Calculated properties

formula	space group	system	method	remark	result
MoO2Br2 adsorbed on Mo(110) precovered with 23.2 B per nm²	-	1.12 nm² cell	r²SCAN+rVV10//rev-vdW-DF2	the same calculation in rev-vdW-DF2 missed its lab check on clean surfaces; a ligand has nearly left the adsorbed molecule	adsorption energy (negative values indicate binding) -2.10 eV
Zr at the coincidence interface of Cu(111) with Al-terminated α-Al2O3(0001)	-	one solute atom per 0.72 nm², matched at 13:4 surface cells, rotated by 13.9°, Al2O3 strained by -4.2% and -4.2%	r²SCAN	not checked against measurements; an idealized interface, with no sites tried inside the Al2O3; the cell's two interfaces act on each other across the thin layer	E_seg,min (from a bulk Cu substitutional site, negative if bound) -2.46 eV
MgO	-	Va_O center, total magnetic moment 1 μB for q = +1 and 0 μB for q = 0	DD-r²SCAN	-	ε(1+/0) − Ev 5.02 eV; Ec − ε(1+/0) 3.61 eV
lone Na ad-atom on Pt(111)	-	-	r²SCAN+rVV10	this method missed its lab check on metal adatoms; the program warned about an electronic state	energy of adsorption from the free atom (negative for stable adsorption) -3.181 eV
Mg3CdTe4	P-43m	Zr on Mg's site, an ordered alloy	HSE	spin-orbit coupling matters here, and is left out; less sure for a partly filled d or f shell; the host's gap may be too narrow	ε(2+/1+) − Ev 1.05 eV; Ec − ε(2+/1+) 1.70 eV; ε(1+/0) − Ev 1.94 eV; Ec − ε(1+/0) 0.81 eV
lone Ti ad-atom on Al(100)	-	-	RPBE	the same calculation in r2SCAN+rVV10 missed its lab check on metal adatoms; functionals disagree on its spin	energy of adsorption from the free atom (negative for stable adsorption) -3.639 eV
gaseous GeF(NH2)	-	name: amidofluorogermanium	binary-encounter-Bethe (BEB) theory on G0W0 levels//ωB97X-D3(BJ)	not checked against measurements	electron impact energy at maximum σ_ion 80 eV
cubic AlAs	F-43m, #216	substitutional Be on the Al site at the Al-core 30° Shockley partial, Burgers vector 1/6⟨112⟩, line along ⟨110⟩, glide plane (111), core structure: glide set, with its core atoms paired along the line, one defect per 16.1 Å of line	HSE06 on r²SCAN geometries	the same calculation in r2SCAN missed its lab check in Si; includes the potential of a charged line, which depends on the cell	segregation energy to the dislocation with EF at VBM + 0.86 eV, sign chosen so that positive means attraction 1.13 eV; segregation energy to the dislocation with EF at VBM + 1.83 eV, sign chosen so that positive means attraction -0.11 eV